compound  symmetry  system  theory  remark  result  experimental value
As1 B5 Ga2 N6  Cm  cadmium atom occupying a gallium lattice site (3-fold site), substituted fraction x = 1/6  HSE06  -  calculated largest eigenvalue gap in the neighborhood of the Fermi level 0.508 eV  -
Ag2 Cu2 S4 Ti1  I-42m  aluminum atom occupying a titanium lattice site, substituted fraction x = 1/4  HSE06  -  calculated largest eigenvalue gap in the neighborhood of the Fermi level 2.274 eV; calculated energy gap between occupied and unoccupied states 0.000 eV; maximum site-projected spin moment 0.085 Bohr magnetons  -
chalcopyrite CuGaS2  I-42d  hafnium atom occupying a copper lattice site, substituted fraction x = 1/8  MS0  doubtful: the moment doesn't fit the electron count, so bands are partly filled on this k-mesh  calculated largest eigenvalue gap in the neighborhood of the Fermi level 0.834 eV; calculated energy gap between occupied and unoccupied states 0.000 eV  undoped CuGaS2 (I-42d): band gap 2.4 eV
ZrTiNi2Ge2  R3m  -  r2SCAN  -  calculated largest eigenvalue gap in the neighborhood of the Fermi level 0.763 eV; calculated energy gap between occupied and unoccupied states 0.763 eV  -